Calculated properties

formula	symmetry	case	method	result
Zn₂Cd₆SSe₇	P3m1	Zn_Cd⁰ (site 3 of 6), 48-atom cell	HISS+SOC	computed maximum bandgap in the neighbourhood of the Fermi energy 1.850 eV; computed E_gap (HOMO-LUMO) 1.850 eV
LaAuSi	P63mc	neutral La vacancy, 24-atom cell	DFT (PBEsol)	average outward displacement of the defect's nearest neighbors -0.011 angstrom; largest host-atom relaxation distance 0.120 angstrom